DFT (r2SCAN) run on chalcopyrite BeSiAs2 finished: ρ = 4.10 g/cc, formation energy with respect to competing phases = -118 meV/atom
hybrid DFT (HSE06) run on ordered Al2Ge0.5Si0.5As2 in R3m, #160 finished: magnetic moment per atom = 0.00 μB per atom
r²SCAN+rVV10 run on Rb2Cu2TiTe4 in P42/mcm finished: modulus of rigidity = 17 GPa, Young's modulus E = 42 GPa
hybrid DFT (HSE06) run on K6NaAlGeO7 in P213 finished: magnetic moment per atom = 0.00 μB per atom
hybrid DFT (HSE06) run on calciotantite (CaTa4O11) finished: lattice thermal conductivity along the a axis at 300 K from the Boltzmann transport equation with HSE06 = 1.84 W m⁻¹ K⁻¹, b-axis lattice thermal conductivity at 300 K (HSE06, phonon BTE) = 1.84 W m⁻¹ K⁻¹, phonon thermal conductivity along c at 300 K from Boltzmann transport calculations with the HSE06 hybrid functional = 3.20 W m⁻¹ K⁻¹, κ-weighted median phonon MFP (HSE06, BTE, 300 K) = 22.4 nm, directionally averaged lattice thermal conductivity κ_L of the isotopically pure crystal at 300 K from the HSE06 phonon BTE = 2.33 W m⁻¹ K⁻¹, HSE06-BTE ratio of four-phonon to total scattering for heat-conducting modes at T = 300 K = 16.4 %
DFT (r2SCAN) run on Ba2CdTaO6 in Fm-3m finished: RMS Fermi velocity v_F,rms = 3.27 10⁵ m/s, Drude plasma frequency for E ∥ a = 2.93 eV, b-axis plasma energy ħω_p = 2.93 eV, plasma energy along the c direction = 2.93 eV
phonons alone in PBEsol, with the spins held in order, at 300 K run on FeNi2Zn in P4/mmm, #123 finished: ρ_ph(300 K) = 4.38 μΩ cm, electronic mean free path ℓ (300 K, phonon scattering only) = 28.6 nm
DFT (r2SCAN) run on Na2Li2Zn15 in R-3m finished: ħω_p (r²SCAN) = 5.26 eV, line resistivity at 8 nm linewidth and 300 K (square cross-section, r2SCAN) = 27.2 μΩ cm, electrical resistivity due to phonon scattering at 77 K, calculated with Ziman's formula and the r2SCAN functional = 3.31 μΩ cm, electron mean free time in the Drude model at 300 K = 9.6 fs, temperature coefficient of the phonon-limited resistivity at 300 K in r2SCAN = 0.355 % per K, resistivity anisotropy ρ_max/ρ_min (r2SCAN) = 1.41